Calculated properties

We ran DFT-PBEsol on migration of the O interstitial in diamond (carbon) (path: the lowest for long-range travel, charge 0) (remark: the same calculation in r2SCAN missed its lab check) and found that its migration volume (positive if pressure raises the barrier) is 0.0 Å³, its slope of the migration barrier with tensile biaxial strain in the (001) plane (minimum over orientations) is -194 meV/%, its slope of the migration barrier with tensile biaxial strain in the (001) plane (maximum over orientations) is 386 meV/%, its slope of the migration barrier with tensile strain under uniaxial stress along [110] (minimum over orientations) is -96 meV/% and its slope of the migration barrier with tensile strain under uniaxial stress along [110] (maximum over orientations) is 215 meV/%. When Mn migration by the interstitial mechanism in HfO2 in Pca21 (path: the lowest for long-range travel along one line, charge 0) is calculated with DFT (r2SCAN) (remark: a change of spin could lower the barrier; a rival form or path lies close; not checked against measurements), the migration volume (positive if pressure raises the barrier) is 4.9 Å³.